With ωB97X-D3(BJ), we obtain for gaseous ZrF3Cl (name: chlorotrifluorozirconium) a distance between the central Zr atom and a coordinating F atom of 1.893 Å, a R_Zr–Cl of 2.339 Å, a Cl–Zr–F interatomic angle of 110 deg and an angle F-Zr-F of 109 deg.
With HSE06 on r²SCAN geometries, we obtain for an O atom (bonded to 3 In and 1 Zn; 2.90 Å from the defect) at an O vacancy holding two H (charge +2; as one H on metal and a hydroxyl; the missing O was bonded to 3 In and 1 Zn; nearest metals Zn at 1.9 Å, In at 2.2 Å, In at 2.2 Å, In at 2.7 Å and Zn at 3.3 Å) in amorphous ternary oxide containing indium and zinc in a mole ratio of 1 to 1 (remark: such values missed their lab check; a learned potential made the glass; the structure isn't a minimum in HSE06) a NQCC C_Q for ¹⁷O of 3.95 MHz.
Calculations on gaseous TeCl(OiPr) (name: chloro(isopropoxo)tellurium) with ωB97M-V//ωB97X-D3(BJ) yield an anion relaxation energy (E_relaxed − E_neutral geometry) of -1.43 eV.
Calculations on CHCHCHCHCH* → CHCHCHCH* + CH* on N/Ti-terminated TiN(100) with rev-vdW-DF2 yield a stretched C–C distance of the dissociating bond in the transition state of 2.33 Å, a modulus of the imaginary harmonic frequency of the transition structure on a rigid slab of 161 cm⁻¹, a total net Bader charge of the adsorbed species in the TS geometry of -0.97 e and an E_ZPE(TS) − E_ZPE(IS) of -0.03 eV.
With transition-state theory on rev-vdW-DF2//r²SCAN+rVV10, we obtain for the reaction O-H* + Hf(NMe2)4 → O-Hf(NMe2)3* + HNMe2 (Hf(NMe2)4 = tetrakis(dimethylamido)hafnium) at a full inhibitor layer of bis(dimethylamino)dimethylsilane (bound by SiMe2(NMe2)2 + H* → SiC4H12N* + C2H7N; 2.3 per nm²) on hydroxylated (-111) surface of monoclinic ZrO₂, with 4.5 bridging OH groups per nm² (1.33 nm² cell, gas at 10 Pa) (remark: not checked against measurements; from a constrained structure, not a true saddle; the final products' energy is unknown; the reference layer relaxed to a lower form; with estimated vibrations) a common logarithm of the net per-site reaction rate in s⁻¹ at 150 °C, competition from other reactions ignored of -70.2, a common logarithm of the net per-site reaction rate in s⁻¹ at 250 °C, competition from other reactions ignored of -58.4 and a common logarithm of the net per-site reaction rate in s⁻¹ at 350 °C, competition from other reactions ignored of -50.3.
Calculations on the reaction [C3H8N]* + HfCp(NMe2)3 → NMe2* + [C3H8N]Hf(C5H5)(NMe2)2* (HfCp(NMe2)3 = (cyclopentadienyl)tris(dimethylamido)hafnium) at a full inhibitor layer of trimethylamine (bound by NMe3 → C3H8N* + ½ H2; 3.4 per nm²) on pristine W(110) (1.48 nm² cell) with r²SCAN+rVV10 (remark: not checked against measurements; from a constrained structure, not a true saddle) yield a transition-state energy relative to the separated reactants of 2.53 eV and a reaction barrier from the adsorbed state of 3.30 eV.
Calculations on an O atom (neighbours In at 2.03 Å (which has 5 O), In at 2.07 Å (5 O), In at 2.10 Å (6 O); 2.58 Å from the defect) at an O vacancy holding one H (charge +1; as H on metal; the missing O was bonded to 1 In and 3 Zn; nearest metals Zn at 1.9 Å, Zn at 2.3 Å, In at 2.6 Å, Zn at 2.9 Å and Ga at 3.2 Å) in amorphous InGaZnO₄ cooled from the melt at 270 K/ps with HSE06 on r²SCAN geometries (remark: such values missed their lab check; a learned potential made the glass; includes a lasting rearrangement of the glass) yield a NQCC C_Q for ¹⁷O of 5.35 MHz and an electric field gradient asymmetry parameter of 0.31.
Calculations on H₂O + Si(OH)₃(NHSi(OH)₃) → Si(OH)₃(NH₂) + Si(OH)₄ (in water) (undissociated molecules at 1 mol/L in pure water, no explicit solvent) with PBE0-D3(BJ)/SMD//B3LYP-D4 (remark: checked against only a few measurements) yield a Gibbs free energy change for the reaction at 25 °C of -37.3 kJ mol⁻¹.
With r²SCAN on HSE06 geometries, we obtain for a Si interstitial (Siᵢ) in diamond cubic elemental silicon (charge +1, spin 1/2, about C3v symmetry, nucleus: Si with 4 Si at 2.35 to 2.38 Å, 3.06 Å from the atom with the most spin, mean of 3 alike) (remark: this charge is never the stable one) a spin-up minus spin-down electron count in the atom's Voronoi cell of 0.019 electrons.
Calculations on an O atom (bonded to 1 In and 2 Ga; 2.92 Å from the defect) at an O vacancy (charge 0; the missing O was bonded to 1 Ga and 2 Zn; nearest metals Ga at 1.5 Å, Zn at 1.6 Å, Zn at 2.0 Å, Zn at 3.5 Å and Zn at 3.6 Å) in amorphous 1:1:2 indium-gallium-zinc oxide with HSE06 on r²SCAN geometries (remark: such values missed their lab check; a learned potential made the glass) yield a NQCC C_Q for ¹⁷O of 6.32 MHz.
Calculations on a Pb substitutional on Si (Pb_Si) in β-carborundum with r²SCAN yield a nearest-neighbour Pb–C distance, charge state 0 of 2.14 Å and a Pb displacement from the ideal lattice site, charge state 0 of 0.00 Å.
With HSE06 on r²SCAN+rVV10 geometries, we obtain for antipolar orthorhombic ZrO₂ (space group Pbca) in which yttrium and germanium substitute for 6.25% and 3.12% of the cations, respectively, and 1.56% of the oxygen sites are left empty to compensate (stress-free, one quasi-random Zr29Y2GeO63 cell) (remark: not checked against measurements) an energy of the highest filled state with respect to the polar Pca2_1 phase's, with the anions as the alignment reference of -0.16 eV and a ΔE_CBM vs polar Pca21 phase (anion alignment) of -0.11 eV.